Simulation summary

Compound & Symmetry & System & Theory & Result \\
\hline
RbHC$_4$O$_4$Cl$_6$ & #15 & - & r²SCAN+rVV10 shifted to the HSE06 gap & direct optical absorption onset E$_{onset}$ at 1 μm⁻¹ 6.04 eV; theoretical energy difference ΔE (absorption onset minus band gap) 0.14 eV; direct optical absorption onset E$_{onset}$ at 10 μm⁻¹ 6.62 eV; direct absorption coefficient at 589 nm 0.00 per μm; maximum theoretical PV efficiency for a 0.5-micrometer-thick absorber (direct absorption only) 0.0 % \\
IrFrF$_6$ & #12 & - & r²SCAN shifted to the HSE06 gap & long-wavelength refractive index 1.62; high-frequency dielectric constant 2.64; index of refraction at 589 nm 1.40; birefringence Δn at long wavelengths 0.018; double refraction for 589 nm light 0.378; direct optical absorption onset E$_{onset}$ at 1 μm⁻¹ 1.99 eV \\
Nb2Mn3Ga & C2 & - & r2SCAN & mean atomic volume 14.9 Å³ per atom \\
AgTeSe$_2$ & #123 & - & r²SCAN+rVV10 & B$_0$ 72 GPa \\
Y$_5$SiSe$_5$ & #12 & - & r²SCAN+rVV10 & n(Y 4d) per atom summed over filled states 1.9; n(Si 3p) per atom summed over filled states 3.3; centroid of the occupied Si 3p PDOS (E$_F$ = 0) -1.94 eV; n(Se 4p) per atom summed over filled states 4.7; centroid of the occupied Se 4p PDOS (E$_F$ = 0) -4.02 eV \\
PuLa$_2$Sr$_3$N$_6$ & #12 & - & r2SCAN & energy separation between the spin-up and spin-down valence band maxima 0.72 eV; CBM offset between the two spin channels 0.38 eV \\
Os$_3$Sn$_{15}$O$_{14}$ & #8 & Mössbauer signal from 119Sn nuclei & r2SCAN & ⟨δ⟩ relative to CaSnO$_3$ or SnO$_2$ 1.75 mm/s \\
CaRhO3 & P21/m & - & r2SCAN & plasma energy 0.62 eV; r.m.s. Fermi speed 0.92 ×10⁵ m/s; figure of merit ρ$_{0λ}$ 127 ×10⁻¹⁶ Ω m²; smallest intraband plasma frequency 0.36 eV; maximum Drude plasma frequency 0.82 eV; resistivity–mean free path product along the best axis 77.2 ×10⁻¹⁶ Ω m² \\